DFT results

compound  space group  case  functional  remark  result
Al2GaScO6  R3  -  SevenNet-0 (machine-learned potential)  -  lowest Γ-point phonon frequency excluding acoustic modes (imaginary reported as negative) 195.7 1/cm
trigonal ZrLi2F6  -  -  DFT-PBEsol  -  lowest Γ-point phonon frequency excluding acoustic modes (imaginary reported as negative) 161.2 1/cm; average ε∞ 2.376; n∞ (orientational average) 1.542; ne − no 0.011
beta-tin Si  I41/amd  biaxially strained by +2% in the (001) plane, cell otherwise fixed  GFN1-xTB (tight binding)  -  lowest Γ-point phonon frequency excluding acoustic modes (imaginary reported as negative) 129.4 1/cm
SrAl2ZrO6  I-42m  -  MACE-MPA-0 (machine-learned potential)  -  lowest Γ-point phonon frequency excluding acoustic modes (imaginary reported as negative) -240.1 1/cm
HgS  P63mc  -  DFT (LDA)  -  lowest Γ-point phonon frequency excluding acoustic modes (imaginary reported as negative) 22.69 1/cm
cubic NaAsF6  Fm-3m  in the NaPF6 lattice  DFT-PBEsol  doubtful  lowest Γ-point phonon frequency excluding acoustic modes (imaginary reported as negative) -77.25 1/cm
Li2Na2TeSe  R3m  -  DFT-PBE  -  lowest Γ-point phonon frequency excluding acoustic modes (imaginary reported as negative) 55.89 1/cm
ZrSe2  -  sheet, -2.4% uniaxial strain along a shortest lattice vector  GFN1-xTB (tight binding)  -  lowest Γ-point phonon frequency excluding acoustic modes (imaginary reported as negative) 112.7 1/cm
spinel CdY2S4  -  (001) plane strained biaxially by +0.5%  DFT (r2SCAN)  -  lowest Γ-point phonon frequency excluding acoustic modes (imaginary reported as negative) 60.15 1/cm; average ε∞ 5.516; n∞ (orientational average) 2.349
AuNa  Fd-3m  -  PET-OMat-S (machine-learned potential)  -  lowest Γ-point phonon frequency excluding acoustic modes (imaginary reported as negative) 48.73 1/cm
AlGaIn6N8  Pm  -  GFN1-xTB (tight binding)  -  lowest Γ-point phonon frequency excluding acoustic modes (imaginary reported as negative) 48.18 1/cm
B2NP  P-4m2  -  MACE-MPA-0 (machine-learned potential)  doubtful: it relaxed to a cell whose proportions differ from the given one's by over 8%  lowest Γ-point phonon frequency excluding acoustic modes (imaginary reported as negative) 313.3 1/cm
Sc2BN3  P-3m1  -  DFT (LDA)  -  lowest Γ-point phonon frequency excluding acoustic modes (imaginary reported as negative) -509.0 1/cm
orthorhombic PdGe  -  -  PET-OMat-S (machine-learned potential)  -  lowest Γ-point phonon frequency excluding acoustic modes (imaginary reported as negative) 83.53 1/cm
PdGeAs  F-43m  -  MACE-MPA-0 (machine-learned potential)  -  lowest Γ-point phonon frequency excluding acoustic modes (imaginary reported as negative) 121.8 1/cm
Co2RuSi6  P-3m1  -  PET-OMat-S (machine-learned potential)  -  lowest Γ-point phonon frequency excluding acoustic modes (imaginary reported as negative) 103.5 1/cm